When the initial uptake of trimethylaluminium after the inhibitor butanethiol (100 Pa; a layer with a one-molecule gap in each cell wherever it stays) on clean Cu(111) vs. amorphous SiO2 with 4.1 OH/nm² (10 Pa precursor partial pressure) is calculated with transition-state theory on rev-vdW-DF2//r2SCAN+rVV10 (no better than guessing on published processes) (remark: this method missed its lab check on sticking probabilities; first steps on ideal surfaces, not a film's selectivity; one patch of a glass that a learned potential made; the limits are for a further step that takes 1 s or no time; the slab has a lower form; this approach missed its lab check on selectivity; uptake on Cu(111) may be too high), the minimum log10 ratio of the uptake rate on Cu(111) to that on SiO2 at 150 °C is -14.1, the minimum log10 ratio of the uptake rate on Cu(111) to that on SiO2 at 250 °C is -12.3, the upper limit of log10 of the uptake rate on Cu(111) over that on SiO2 at 150 °C is -7.3 and the upper limit of log10 of the uptake rate on Cu(111) over that on SiO2 at 250 °C is -6.7.